BaCu2(TeO3)2Cl2 in No. 4
functional: DFT (r2SCAN)
net magnetization: 0.00 Bohr magnetons per atom

Mn2Pd4AlSn in R-3m
functional: DFT (r2SCAN)
net magnetization: 1.11 Bohr magnetons per atom

TiCo2Zn in P4/mmm
functional: DFT (r2SCAN)
net magnetization: 0.00 Bohr magnetons per atom

Na2Mn3O7 in P-1
functional: r²SCAN+U
net magnetization: 0.75 Bohr magnetons per atom

ZrV2 in No. 194
functional: DFT (r2SCAN)
net magnetization: 0.34 Bohr magnetons per atom

CoPO4 in No. 4
functional: r²SCAN+U
net magnetization: 0.00 Bohr magnetons per atom

Sr2Cu2PuS5 in No. 12
functional: DFT (r2SCAN)
net magnetization: 0.40 Bohr magnetons per atom

Np2Au3Al4Si2 in Cmmm
functional: DFT (r2SCAN)
net magnetization: 0.75 Bohr magnetons per atom

Ti4Co5Zn in No. 123
functional: DFT (r2SCAN)
net magnetization: 0.00 Bohr magnetons per atom

CoMoSeO6 in P21212
functional: r²SCAN+U+rVV10
net magnetization: 0.00 Bohr magnetons per atom

ScZr5Ga3 in No. 193
functional: DFT (r2SCAN)
net magnetization: 0.13 Bohr magnetons per atom

Sc6CoCu5 in No. 71
functional: DFT (r2SCAN)
net magnetization: 0.00 Bohr magnetons per atom